DFT results

Within PBE+D3, GaIn$_{2}$AsP$_{2}$ (Cc, #9) (remark: doubtful: it includes the strain energy of another functional's geometry) is found to have an enthalpy of mixing ΔH$_{mix}$ from the Cmc21 end members Ga$_{3}$AsP$_{2}$ and In$_{3}$AsP$_{2}$ of 4.403 meV per atom.